Calculated properties

## Ag2InSn (P4/mmm)
DFT (r2SCAN) results
computed band gap with spin-orbit coupling: 0.00 eV

## La6Ru2RhPt (R3)
DFT (r2SCAN) results
computed band gap with spin-orbit coupling: 0.00 eV

## Cm₂Br₃ (C2/m)
r²SCAN+rVV10 results
computed band gap with spin-orbit coupling: 0.76 eV

## Ta2FeCo3 (R-3m)
DFT (r2SCAN) results
computed band gap with spin-orbit coupling: 0.00 eV

## CrPt₉Ta₂ (P4/mmm)
DFT (r2SCAN) results
computed band gap with spin-orbit coupling: 0.00 eV

## Ca₅SbZn₂ (I4/mcm)
DFT (r2SCAN) results
computed band gap with spin-orbit coupling: 0.00 eV

## CaPtZn₃ (Cmcm)
DFT (r2SCAN) results
computed band gap with spin-orbit coupling: 0.00 eV

## Al₄Au₄Sr (I4/m)
DFT (r2SCAN) results
computed band gap with spin-orbit coupling: 0.00 eV

## Se₈Ta₂Te (I422)
hybrid DFT (HSE06) results
computed band gap with spin-orbit coupling: 0.00 eV

## Ag₂GaSnSr (Imm2)
DFT (r2SCAN) results
computed band gap with spin-orbit coupling: 0.00 eV

## Cs3PaNp2Se6 (C2/m)
r²SCAN+rVV10 results
computed band gap with spin-orbit coupling: 0.00 eV

## Bi₄SbY₅ (Immm)
hybrid DFT (HSE06) results
computed band gap with spin-orbit coupling: 0.00 eV

## MoTa (P2₁/m)
DFT (r2SCAN) results
computed band gap with spin-orbit coupling: 0.00 eV

## Ca3Ag3Sb2As (P-62m)
hybrid DFT (HSE06) results
computed band gap with spin-orbit coupling: 0.08 eV

## Ba2Au2AsP (P-6m2)
hybrid DFT (HSE06) results
computed band gap with spin-orbit coupling: 0.00 eV

## Cu₃SbTe₄ (I4̄2m)
hybrid DFT (HSE06) results
computed band gap with spin-orbit coupling: 0.00 eV

## Ca2Pd4BiSb3 (P-4m2)
hybrid DFT (HSE06) results
computed band gap with spin-orbit coupling: 0.00 eV

## FeIrRh₄ (Pmmm)
DFT (r2SCAN) results
computed band gap with spin-orbit coupling: 0.00 eV

## B₆Co₂Np (Immm)
DFT (r2SCAN) results
computed band gap with spin-orbit coupling: 0.00 eV

## NaCm(SeO₄)₂ (P1̄)
DFT (r2SCAN) results
computed band gap with spin-orbit coupling: 3.36 eV

## Ge₃La₂Rh₄Sb (P4̄m2)
DFT (r2SCAN) results
computed band gap with spin-orbit coupling: 0.00 eV

## Hg₂Pt₃S₆Sn (P3̄m1)
DFT (r2SCAN) results
computed band gap with spin-orbit coupling: 0.00 eV

## In₅Sc₆Sn (Immm)
DFT (r2SCAN) results
computed band gap with spin-orbit coupling: 0.00 eV

## BBi₂Pd₆ (Fm3̄m)
DFT (r2SCAN) results
computed band gap with spin-orbit coupling: 0.00 eV